## wurtzite GaN (P63mc), Al on Ga's site next to interstitial N, charge 0, spin 1/2, about C1 symmetry, nucleus: Ga with 4 N at 1.86 to 1.93 Å, 1.86 Å from the atom with the most spin
r²SCAN on HSE06 geometries results
CQ(⁶⁹Ga): 12.1 MHz
local spin population from Voronoi analysis: -0.002 electrons

## α-quartz SiO2(0001) slab with a geminal hydroxyl coverage of 9.7 OH/nm², ordered monolayer of the aminosilane C10H17NSi (O-H* + R-SiMe2(NMe2) → O-SiMe2R* + HNMe2, R = phenyl), 1.95 molecules per nm², 2 per cell
rev-vdW-DF2 results
remark: this kind of calculation missed its lab check
monolayer thickness d between the uppermost atoms of the uncoated substrate and of the molecules, neglecting H: 4.8 angstrom